PBEsol predicts that randomly distributed As_W substitutional defects in wolfram (space group Im3̄m, #229) (3.0 for every 100 atomic sites of the perfect crystal) has a typical nearest-neighbour As–As separation of 5.32 Å, a typical interatomic distance from arsenic to the closest tungsten atom of 2.72 Å and a typical nearest-neighbour W–W separation of 2.71 Å.